At the DFT-PBEsol level, polar orthorhombic (Pca21) ZrO2 with Y on 6.25% of the cation sites and Ta on 6.25% of the cation sites ((001) film at 0% biaxial strain, one quasi-random Zr28Y2Ta2O64 cell, uniform polarization reversal with the polar and spacer layers swapping roles) (remark: not checked against measurements) shows a barrier height for polarization switching of 35.9 meV per formula unit, a reaction energy of polarization switching, E_final − E_initial, without dopant rearrangement of -1.8 meV per formula unit and a c-axis spontaneous polarization, half the polarization change on switching of 53.8 μC/cm2.
According to DFT-PBEsol, polar o-HfO2 with 6.25% of the cations replaced by Ce ((001) film at -2% biaxial strain, one quasi-random Hf30Ce2O64 cell, uniform polarization reversal with oxygen crossing the cation planes, through Pbcm) (remark: not checked against measurements) has a barrier height for polarization switching of 140.0 meV per formula unit, a reaction energy of polarization switching, E_final − E_initial, without dopant rearrangement of -0.2 meV per formula unit and a c-axis spontaneous polarization, half the polarization change on switching of 68.7 μC/cm2.
At the HSE06 on r²SCAN+rVV10 geometries level, o-HfO2 (Pca2₁, polar) with 3.12% of O sites vacant and uncompensated (stress-free, Hf32O62 cell, uniform polarization reversal with oxygen crossing the cation planes, through Pbcm) (remark: not checked against measurements) shows a barrier height for polarization switching of 181.4 meV per formula unit.
According to DFT-PBEsol, Hf0.5Zr0.5O2:Mg (Pca2₁, 3.12% cation-site substitution, 1.56% of O sites vacant for charge balance) ((111) film at -3% biaxial strain, one quasi-random Zr16Hf15MgO63 cell, uniform polarization reversal through the tetragonal structure) (remark: not checked against measurements; the tetragonal structure is no minimum here, so the path may pass by others) has a barrier height for polarization switching of 28.2 meV per formula unit, a reaction energy of polarization switching, E_final − E_initial, without dopant rearrangement of 14.2 meV per formula unit and a c-axis spontaneous polarization, half the polarization change on switching of 53.6 μC/cm2.
According to DFT (r2SCAN), wurtzite AlN with Gd on 33.3% of the cation sites ((0001) film at -3% biaxial strain, one quasi-random Al32Gd16N48 cell, uniform polarization reversal through the layered hexagonal structure) (remark: not checked against measurements) has a barrier height for polarization switching of 454.9 meV per formula unit and a reaction energy of polarization switching, E_final − E_initial, without dopant rearrangement of 7.4 meV per formula unit.
At the r²SCAN+rVV10 level, polar orthorhombic (Pca21) Hf0.5Zr0.5O2 with Sc on 6.25% of the cation sites and compensating vacancies on 1.56% of the O sites ((001) film at -2% biaxial strain, one quasi-random Hf15Zr15Sc2O63 cell, uniform polarization reversal with the polar and spacer layers swapping roles) (remark: not checked against measurements) shows a barrier height for polarization switching of 57.1 meV per formula unit, a reaction energy of polarization switching, E_final − E_initial, without dopant rearrangement of 18.5 meV per formula unit and a c-axis spontaneous polarization, half the polarization change on switching of 55.6 μC/cm2.
At the DFT (LDA) level, ZrO2:Ca (Pca2₁, 3.12% cation-site substitution, 1.56% of O sites vacant for charge balance) ((001) film at -3% biaxial strain, one quasi-random Zr31CaO63 cell, uniform polarization reversal through the tetragonal structure) (remark: not checked against measurements) shows a barrier height for polarization switching of 27.7 meV per formula unit, a reaction energy of polarization switching, E_final − E_initial, without dopant rearrangement of 19.0 meV per formula unit and a c-axis spontaneous polarization, half the polarization change on switching of 57.6 μC/cm2.
According to DFT (LDA), HfO2:Ca (Pca2₁, 3.12% cation-site substitution, 1.56% of O sites vacant for charge balance) ((001) film at 0% biaxial strain, one quasi-random Hf31CaO63 cell, lowest unconstrained path found for polarization reversal in 32 formula units) (remark: not checked against measurements; the path passes a structure below both polar states) has a barrier height for polarization switching of 34.9 meV per formula unit.
At the HSE06 on r²SCAN+rVV10 geometries level, polar orthorhombic (Pca21) Hf0.75Zr0.25O2 (stress-free, one quasi-random Hf24Zr8O64 cell, uniform polarization reversal with oxygen crossing the cation planes, through Pbcm) (remark: not checked against measurements) shows a barrier height for polarization switching of 190.7 meV per formula unit.
At the DFT (r2SCAN) level, polar o-ZrO2 with 6.25% of the cations replaced by Ge ((111) film at +1% biaxial strain, one quasi-random Zr30Ge2O64 cell, uniform polarization reversal with the polar and spacer layers swapping roles) (remark: not checked against measurements) shows a barrier height for polarization switching of 12.2 meV per formula unit, a reaction energy of polarization switching, E_final − E_initial, without dopant rearrangement of 0.0 meV per formula unit and a c-axis spontaneous polarization, half the polarization change on switching of 37.2 μC/cm2.
According to r²SCAN+rVV10, ZnO in the wurtzite structure (stress-free, uniform polarization reversal through the layered hexagonal structure) (remark: not checked against measurements) has a barrier height for polarization switching of 107.6 meV per formula unit.
At the DFT (LDA) level, Pca21-phase HfO2 doped with 12.5% Al and 6.25% Ge (cation-site basis) and containing 3.12% compensating O vacancies (O-site basis) (stress-free, one quasi-random Hf26Al4Ge2O62 cell, lowest unconstrained path found for polarization reversal in 32 formula units) (remark: not checked against measurements; the polar phase is strongly distorted) shows a barrier height for polarization switching of 25.4 meV per formula unit.